Simulation summary

r²SCAN+rVV10 predicts that PaBaRb2S4 [P2/m] has a heat of formation of -1.92 eV atom⁻¹.
r²SCAN+rVV10 gives VNb3Te8 [R-3m] a heat of formation of -0.50 eV atom⁻¹.
r²SCAN gives AgPt2Ca3 [Cmmm] a heat of formation of -0.74 eV atom⁻¹.
r²SCAN+rVV10 gives AlGaRb2Te4 [Fddd] a heat of formation of -0.86 eV atom⁻¹.
r²SCAN gives Au3Pd3Y [R-3] a heat of formation of -0.51 eV atom⁻¹.
r²SCAN+U+rVV10 predicts that MnS2O8 [C2/m] has a heat of formation of -1.47 eV atom⁻¹.
r²SCAN+rVV10 gives C2H10N2O8P2Zn2 [C2/c] a heat of formation of -1.21 eV atom⁻¹.
r²SCAN+rVV10 gives K2Tb2ZrS6 [C2/m] a heat of formation of -2.09 eV atom⁻¹.
r²SCAN gives Sc3Co2Zn [P4/mmm] a heat of formation of -0.35 eV atom⁻¹.
r²SCAN gives GaAuBa2 [P2_1/m] a heat of formation of -0.59 eV atom⁻¹.
r²SCAN gives Al3Fe2Ba [Cmcm] a heat of formation of -0.19 eV atom⁻¹.
r²SCAN+U predicts that NiMn2Ti3P6O24 [R3] has a heat of formation of -2.64 eV atom⁻¹.
r²SCAN predicts that Al2Au8La [P-1] has a heat of formation of -0.48 eV atom⁻¹.
r²SCAN predicts that Al2Ti2Hf [P4/mbm] has a heat of formation of -0.36 eV atom⁻¹.
r²SCAN predicts that ZnPd2Zr [Pmmn] has a heat of formation of -0.70 eV atom⁻¹.
r²SCAN predicts that GaZnV4C2 [P-6m2] has a heat of formation of -0.51 eV atom⁻¹.
r²SCAN+rVV10 gives C19H13ClF2N2O2 [P-1] a heat of formation of -0.20 eV atom⁻¹.
r²SCAN gives SrAgIn6 [P4/mmm] a heat of formation of -0.28 eV atom⁻¹.
r²SCAN gives TcNa2F6 [P-3m1] a heat of formation of -2.71 eV atom⁻¹.
r²SCAN+rVV10 gives GaY2Te [Cmcm] a heat of formation of -1.21 eV atom⁻¹.
r²SCAN+rVV10 predicts that C10H10ClN3O2S [P-1] has a heat of formation of -0.10 eV atom⁻¹.
r²SCAN predicts that In4RuSc5 [P4/mmm] has a heat of formation of -0.59 eV atom⁻¹.
r²SCAN+rVV10 predicts that C15H15F2NO3 [P-1] has a heat of formation of -0.32 eV atom⁻¹.
r²SCAN predicts that Zr8S3 [C2/m] has a heat of formation of -1.01 eV atom⁻¹.